First-principles data

According to DFT (r2SCAN), the Os<sub>C</sub> defect in cubic C (carbon) (Fd-3m, cubic) (spin-polarized, total moment 0 μB at charge state 0 and 1 μB at charge state -1) (remark: one charge would lose its carrier to a band; the carrier changes its orbital on the way; such barriers missed their lab check, and real ones can be far lower) has a classical capture barrier from the configuration-coordinate curves (electron capture at charge 0) of 0.18 eV.
According to PBEsol + a Boltzmann size-effect model, NbRh (Pmma) (averaged over orientations, single crystal with fully diffuse surfaces) (remark: not checked against measurements; its bulk resistivity comes from a calculation that missed its lab check; the lattice has imaginary phonons at 295 K in one or more functionals) has a thin-film resistivity at 295 K (5 nm thick) of 44.4 μΩ cm, a thin-film resistivity at 295 K (10 nm thick) of 39.6 μΩ cm, a thin-film resistivity at 295 K (20 nm thick) of 37.4 μΩ cm and a thin-film resistivity at 295 K (50 nm thick) of 36.1 μΩ cm.
According to PBE0-D3(BJ), the gas-phase reaction AlMe3(OMe2) → AlMe3 + Me2O (remark: this method missed its lab check) has a bond dissociation enthalpy at 298 K of 78.1 kJ/mol and a reaction entropy at 298 K and 1 bar of 162 J/(mol K).
At the BEEF-vdW on rescaled rev-vdW-DF2 geometries level, Al in place of one Ti atom 4.2 Å below the Al-terminated γ-TiAl(110) surface (reference cell for Miller indices: 4 atoms) (remark: the same calculation in rev-vdW-DF2 missed its lab check on pure metals) shows a substitution energy (Al taken from solid Al, Ti returned to solid Ti) of 0.10 eV.
At the HSE06 on r2SCAN geometries level, an In atom (neighbours O at 2.08, 2.14, 2.19, 2.21 and 2.35 Å; nearest metal Ga at 2.98 Å; 2.35 Å from the defect) at an O vacancy (charge +1; the missing O was bonded to 1 In, 2 Ga and 1 Zn; nearest metals Ga at 1.9 Å, Zn at 2.0 Å, In at 2.3 Å, Ga at 2.5 Å and Ga at 3.1 Å) in amorphous multicomponent oxide with In, Ga and Zn cations in a mole ratio of 1:2:1 (remark: not checked against measurements; a learned potential made the glass; this method's Ga and In couplings were 30 to 70% too small in two measured radicals; the isotropic part lacks core polarization; this form is never the stable one in HSE06) shows an isotropic ¹¹⁵In hyperfine coupling of 465 MHz, a principal ¹¹⁵In hyperfine value (smallest in size) of 448 MHz, a principal ¹¹⁵In hyperfine value (middle in size) of 449 MHz and a principal ¹¹⁵In hyperfine value (largest in size) of 500 MHz.
According to DFT (PBEsol), a Mo vacancy in a stack of amorphous Al2O3 between Mo(110) electrodes (within the electrode, d = 4.4 Å from interface 1, site with 14 Mo bonds, 8.9×10¹³ cm^-2) (remark: one site in one model; not checked against measurements) has a formation energy at the electrode's Fermi level (against bcc Mo) of 3.19 eV.
According to r2SCAN on HSE06 geometries, the Ni<sub>Hf</sub> defect in monoclinic hafnium dioxide (P2<sub>1</sub>/c, monoclinic) (charge -1, spin 1/2, about C1 symmetry, nucleus: Hf with 7 O at 2.04 to 2.25 Å, 3.78 Å from the atom with the most spin) (remark: the ground state is unsure) has a net spin on the atom (in its Voronoi cell) of -0.001 electrons.
At the RPBE + defect scattering theory level, the Ag<sub>Sc</sub> defect in cubic Al<sub>3</sub>Sc (scandium trialuminide) (Pm-3m, cubic) (remark: not checked against measurements) shows a residual resistivity in the dilute limit of 19.7 μΩ cm per at.%.